Computed values

LaIrSi$_3$(100) surface (I4mm, #107), 4.3 Å slab | DFT-PBEsol | work function Φ: 4.20 eV
Sr2SnS4 (Ama2) | DFT-r2SCAN | computed widest band gap in the vicinity of the Fermi level: 3.074 eV | computed occupied-unoccupied gap: 3.074 eV
Ga2AlPAs2 (P3m1), (11-20) surface, 7.9 Å film | DFT-PBE (remark: doubtful: it includes the strain energy of another functional's geometry) | surface formation energy: 0.64 J m⁻²
In2SeS (R3m), sheet, 3 layers | HSE06@PBE | computed bandgap: 1.48 eV
CoCu4 (C2/m), (100) surface, 7.3 Å film | SevenNet-0 (machine-learned potential) | surface formation energy: 1.51 J m⁻²
ordered Ga$_{0.4}$Al$_{0.6}$Sb(11$\bar{2}$0) surface (R3m, #160), 8.8 Å slab | DFT-PBE | surface formation energy: 0.49 J m⁻²
diamond cubic Si | DFT-PBE | Hill shear modulus: 62.30 GPa | isotropic Young's modulus in the Voigt–Reuss–Hill (VRH) scheme: 151.5 GPa | stiffness matrix element C11: 152.8 GPa | stiffness matrix element C12: 56.72 GPa | stiffness matrix element C44: 74.14 GPa; vs expt.: shear modulus = 64.1 GPa, Young's modulus = 163 GPa, C11 = 165 GPa (293 K), C12 = 64 GPa (single crystal, 300 K), C44 = 79.6 GPa (cubic, single crystal, 298 K)
YNbC2 (R-3m), neutral Y vacancy, 28-atom cell | DFT-PBE | mean radial displacement of the defect's first coordination shell (positive outward): 0.068 Å | maximum atomic displacement in the host lattice: 0.080 Å
Fe$_3$NiO$_4$ (Pm$\bar{3}$m, #221) | DFT-PBE | electronic DOS in a window of about ±0.4 eV centered on the Fermi energy: 0.853 states/eV per atom | spin polarization near the Fermi level: -83.55 % | maximum local spin moment: 3.683 μ_B | energy relative to the composition-weighted average of FeO and NiO in their Fm$\bar{3}$m forms: -2.273 meV atom⁻¹
Pt$_2$SSe$_2$Te (Cm, #8) | DFT-PBEsol | cell volume per atom: 20.6 Å³/atom
BiSb$_3$Te$_6$, Vac$_{Te}^{0}$ (site 6 of 6) in a sheet, 20-atom supercell | DFT (LDA) | valence band maximum below the vacuum level: 4.86 eV
CaB$_6$(110) surface (Pm$\bar{3}$m, #221), 11.7 Å slab | PET-OMat-S (machine-learned potential) | surface formation energy: 2.79 J m⁻²